First-principles data

rhombohedral indium gallium zinc oxide (space group R3m), P atom occupying a Ga lattice site (PGa), ordered host, 1×10²⁰ defects per cm³ in charge state +2, at 300 K, within the RTA, excluding free-carrier scattering by HSE06 (partly with r2SCAN force constants) + T-matrix and Boltzmann transport (remark: the same calculation in r2SCAN missed its lab check on dopants that give free carriers; the defect's scattering is probably a little low; the real, disordered material conducts heat much less well) -> phonon mean free path (below which 50% of the heat is carried) 190 nm